With PBEsol, we obtain for Na3SF in Pm-3m a formation energy of -1.68 eV per atom. With WC, we obtain for SrLiBi in P-6m2 a formation energy of -0.78 eV per atom. Calculations on Al2MnFe in P4/mmm with LDA (remark: doubtful: it includes the strain energy of another functional's geometry) yield a formation energy of -0.30 eV per atom. With SCAN+rVV10, we obtain for Ni4CoMn in Pmmm (remark: doubtful: it includes the strain energy of another functional's geometry) a formation energy of -0.06 eV per atom.